{"compound": "Pd₃IrZr₄", "space_group": "Pm", "method": "r2SCAN", "elastic modulus c11 [GPa]": 205, "elastic modulus c12 [GPa]": 148, "elastic modulus c13 [GPa]": 138, "elastic modulus c22 [GPa]": 225, "elastic modulus c23 [GPa]": 128, "elastic modulus c33 [GPa]": 154}
{"compound": "Al₂NiZr₃N", "space_group": "Fd3̄m", "method": "r2SCAN", "real part ε_1 of the complex permittivity for 633 nm light": 3.9, "ε_2 at 633 nm": 20}
{"compound": "Al₁₂Pt₇Ba₂", "space_group": "P6̄", "method": "r2SCAN", "wavelength of the dip in R(λ) [nm]": 430, "reflectance at the dip [%]": 43}
{"compound": "ZrSc₂Rb₂S₆", "space_group": "C2/m", "method": "r²SCAN+rVV10", "formation energy relative to the convex hull [meV atom⁻¹]": 0.0, "cohesive energy (E_coh) [eV atom⁻¹]": 5.15, "mass per unit volume [g cm⁻³]": 3.20}
{"compound": "Zn₂Ag₄Ca₃", "space_group": "C2/m", "method": "r2SCAN", "width of the energy range where the principal components of Re ε differ in sign [eV]": 0.00, "⟨ε_2^inter⟩ (800–2500 nm)": 33}
{"compound": "Pt₂PuCeAs₂", "space_group": "P3̄m1", "method": "r2SCAN", "net magnetization [μB/atom]": 0.00}
{"compound": "La2Mg3Ag", "space_group": "Pmm2", "method": "r2SCAN", "ε_2^inter(3 eV)": 7.7, "ε_2^inter(5 eV)": 4.9}
{"compound": "C2H4ONF", "space_group": "P-1", "method": "HSE06", "theoretical band gap E_g [eV]": 6.43}